Calculated properties

| Compound | Case | Functional | Remark | Log10 of the uptake rate on Co(0001) over that on SiOCH (250 °C) | Log10 of the uptake rate on Co(0001) over that on SiOCH (350 °C) |
|---|---|---|---|---|---|
| adsorbate-free Co(0001) against model SiOCH (methylated a-SiO2, 2.8 Si-bound CH3 and 1.4 OH per square nanometre) | initial uptake of bis(ethylcyclopentadienyl)ruthenium after the inhibitor butanal (100 Pa; a full layer wherever it stays), at 10 Pa precursor | transition-state theory on optB88-vdW//r²SCAN+rVV10 (no better than guessing on published processes) | r2SCAN+rVV10 missed its lab check on sticking probabilities; first steps on ideal surfaces, not a film's selectivity; one patch of a glass that a learned potential made; the slab may have a lower form; this approach missed its lab check on selectivity; uptake on Co(0001) is rough; uptake on SiOCH may be too high | -25.0 | -21.8 |